* Co5Al (space group P-62m, No. 189): PBEsol+DMFT largest lasting magnetic moment of any d shell in the paramagnetic regime 0.604 μB, largest unscreened (instantaneous) d-shell local moment 1.534 μB, quasiparticle mass renormalisation 1.948